Calculated properties

With r2SCAN-D4/SMD//B3LYP-D4, we obtain for the aqueous cleavage of the Ga-As bond of GaCl2(H2O)-AsH2 (a cluster model of GaAs) by water (3 further explicit waters, in pure water, hydrolysis) (remark: this method missed its lab check; the metal has fewer neighbors than in many solids, so may react far more easily than its film; the metal may hold too few waters; ωB97M-V's barriers on metals are below measured ones) a maximum Gibbs energy rise from the reactants or any minimum to a later transition state at 25 °C of 53.0 kJ mol⁻¹ and a log₁₀(k_TST/s⁻¹) per bond (pure H₂O, 25 °C) of 3.5.

With HSE06-D3//r2SCAN+rVV10, we obtain for CoCp2 adsorbed on bare amorphous InGaZnO4 (coverage 0.86 per nm², intact) (remark: not checked against measurements; the gap nearly closes, so it's sensitive to the cell and method; one small patch, and a learned potential made the glass) an Ead (negative values indicate attraction to the surface) of -1.55 eV.

Calculations on AlCl2F* → AlClF* + Cl* on Al/Co-terminated CoAl(110) with harmonic transition-state theory on optB88-vdW//rev-vdW-DF2 (remark: the same calculation in rev-vdW-DF2 missed its lab check on barriers) yield a log10 of the forward rate constant in s⁻¹ at 200 °C of 11.7, a log10 of the forward rate constant in s⁻¹ at 300 °C of 11.9, a log10 of the forward rate constant in s⁻¹ at 400 °C of 12.0, a log10 of the reverse rate constant in s⁻¹ at 300 °C, per site at unit coverages of 10.0 and a log10 of the reactive sticking probability at 300 °C of 0.0.

Calculations on the bond scission of adsorbed CH3C(O)NCH that gives CH3C(O)NC* and H* on iridium (111) with harmonic transition-state theory on rev-vdW-DF2 (remark: this method missed its lab check on barriers; no saddle, as the path falls straight to the products) yield a log10 of the forward rate constant in s⁻¹ at 200 °C of 7.8, a log10 of the forward rate constant in s⁻¹ at 300 °C of 8.7, a log10 of the forward rate constant in s⁻¹ at 400 °C of 9.4 and a log10 of the reverse rate constant in s⁻¹ at 300 °C, per site at unit coverages of 4.8.

With optB88-vdW//r2SCAN+rVV10, we obtain for phenylphosphonic acid adsorbed on methylated amorphous SiO2 (a model of SiOCH), with 2.8 Si-CH3 and 1.4 OH per nm² (1.45 nm² cell) (remark: not checked against measurements; one patch of a glass that a learned potential made; the slab may have a lower form) a molecular ΔE_ads (negative for binding) of -1.62 eV.

Calculations on the gas-phase complex formed between WCl5 and (CH3)2NNH2 before protolysis releases HCl and leaves W(CH3N(CH3)NH)Cl4 (spin doublet) with PBE0-D3(BJ)//ωB97X-D3(BJ) (remark: not checked against measurements; strong spin-orbit coupling is left out) yield a ΔH_298 with respect to the isolated reactants of -114.5 kJ mol⁻¹.

Calculations on an ordered monolayer of the thiol C6H6S (R-SH → RS* + ½ H2, R = phenyl) on bare W(110) surface (packing density 3.54 molecules/nm², 1 per supercell) with rev-vdW-DF2 (remark: not checked against measurements) yield a monolayer formation energy per molecule from the uncoated substrate and the vapor (negative values favorable) of -2.80 eV, a ΔE_rxn per unit area (vs uncoated surface + gas, negative if exothermic) of -9.9 eV/nm² and a work function Φ of the uncoated substrate of 5.07 eV.

Calculations on a C atom (in C2H5O; bonded to 3 H and C) of reacted MeCHO (turned into C2H5O (with H from the slab, on Ru)) on (0001) surface of ruthenium with every fcc hollow occupied by one hydrogen atom (areal coverage of 0.99 per square nanometer) with r2SCAN on r2SCAN+rVV10 geometries (remark: other products may be lower) yield a ground-state partial charge on C from Bader analysis of 0.00 e.

With HSE06 + Boltzmann transport with a constant mean free path, we obtain for RhLaSi3 (space group I4mm, #107) (r²SCAN geometry) (remark: the same calculation in r2SCAN missed its lab check) an apparent carrier conc. n_Hall at 295 K (from magnitude of avg. RH) of 6.83 ×10²² cm⁻³ and a ratio of Hall mobility to mean free path (in nm) at 295 K of 0.521 cm² V⁻¹ s⁻¹.

With ωB97M-V//ωB97X-D3(BJ), we obtain for the gas-phase dissociative ionization e⁻ + BH3(NCMe) → BH3 + MeCN⁺ + 2 e⁻ (NCMe: acetonitrile) (remark: not checked against measurements) a minimum energy thermochemically required for the reaction at 0 K of 12.69 eV.

With PBE0-D3(BJ)//ωB97X-D3(BJ), we obtain for Bi⁻ formation from gaseous Bi(SH) by electron attachment with loss of neutral SH (remark: not checked against measurements) a minimum energy thermochemically required for the reaction at 0 K of 1.24 eV.

With LAK on r2SCAN geometries, we obtain for an O atom (bonded to 1 In, 2 Ga and 1 Zn at 1.95 to 2.16 Å) in amorphous In-Ga-Zn oxide (In:Ga:Zn = 1:2:1) (defect-free, quenched sample 3) (remark: such values missed their lab check; a learned potential made the glass) a NQCC C_Q for ¹⁷O of 2.33 MHz.